Simulation summary

## Ca2ZnRhO6 [P21/c]
r2SCAN meta-GGA results
VB1–VB2 splitting in the spin channel of the VBM: 0.05 eV

## orthorhombic NaMgBr2Cl [Cmcm, No. 63]
r2SCAN meta-GGA results
electron effective mass along [100]: 0.28 m₀
electron effective mass along b: 0.35 m₀
conduction-band effective mass along c: 0.36 m₀

## rhombohedral PbPtCl6 [R-3m, No. 166]
r²SCAN+rVV10 shifted to the HSE06 gap results
computed energy difference ΔE (absorption onset minus band gap): 0.23 eV
direct absorption edge (α = 10 μm⁻¹): 3.42 eV
direct contribution to the absorption coefficient at 589 nm: 0.00 per μm
ideal solar conversion efficiency of a 0.5 micron thick PV cell without phonon-assisted absorption: 6.9 %

## TiV5C6 [C2/m]
r2SCAN meta-GGA results
bulk elastic modulus: 311 GPa